compound & theory & result \\
\hline
Σ3(112) boundary in molybdenum containing an interstitial carbon impurity at site 1 & PET-MAD (a learned potential) & segregation energy per defect -1.33 eV; grain boundary energy -1.17 J m⁻²; grain boundary expansion 0.457 angstrom \\
Σ5(210) boundary in cobalt modeled in a 4-fold cell with an interstitial carbon impurity at site 1 & PET-OMATPES (a learned potential) & segregation energy per defect -0.807 eV; grain boundary energy 1.26 J m⁻²; grain boundary expansion 0.306 angstrom \\
Ru (10$\bar{1}$2) grain boundary with C at interstitial site 1 and substitutional S at the tight site & PET-MAD (a learned potential) & segregation energy per defect -0.158 eV; grain boundary energy 0.444 J m⁻²; grain boundary expansion 1.33 angstrom \\
W Σ5(310) grain boundary with substitutional S at the loose site in a 2-fold supercell & PET-MAD (a learned potential) & segregation energy per defect -1.90 eV; grain boundary expansion 0.715 angstrom \\
Cu Σ13(134) GB with a vacancy at the small-volume site and substitutional O at the large-volume site & PET-MAD (a learned potential) & segregation energy per defect -0.824 eV; grain boundary energy 0.686 J m⁻²; grain boundary expansion 0.691 angstrom \\
a Σ3(112) grain boundary in Ir with S in hole 1, in a 2-fold cell & PET-MAD (a learned potential) & segregation energy per defect -0.498 eV; grain boundary energy 0.623 J m⁻²; grain boundary expansion 0.479 angstrom \\
a Σ5 twist (100) grain boundary in Cu with C in hole 1 and its roomy atom taken out and its tight atom taken out & PET-MAD (a learned potential) & segregation energy per defect -0.513 eV; grain boundary energy 1.24 J m⁻²; grain boundary expansion 0.810 angstrom \\
Mo Σ9(114) GB with two O interstitials (sites 1 and 3) & PET-MAD (a learned potential) & segregation energy per defect -2.67 eV; grain boundary energy -2.21 J m⁻²; grain boundary expansion 0.679 angstrom \\